| Formula | System | Method | Remark | log10[k(100 °C)/s⁻¹] | log10[k(200 °C)/s⁻¹] | log10[k(300 °C)/s⁻¹] | log10[k(400 °C)/s⁻¹] |
|---|---|---|---|---|---|---|---|
| SiO2(101) surface (α-cristobalite) bearing 4.9 OH/nm² as single silanols | reaction O-VO(OiPr)2* → O-VHO(OiPr)* + Me2C=O (β-hydride elimination; following O-H* + VO(OiPr)3 → O-VO(OiPr)2* + iPrOH; the grafted V is bonded to one O of the surface), 1.63 nm² surface cell | transition-state theory on HSE06-D3(BJ)//r2SCAN+rVV10 | not checked against measurements; the products lie above the transition state | -12.6 | -7.2 | -3.6 | -1.1 |